Calculated properties

* HN(CH3)2 adsorbate on Mo(321): r2SCAN+rVV10//rev-vdW-DF2 (remark: the same calculation in rev-vdW-DF2 missed its lab check) adsorption energy (negative values indicate binding) -1.57 eV, formation energy taking CH4(g), NH3(g) and H2(g) as reference states 0.54 eV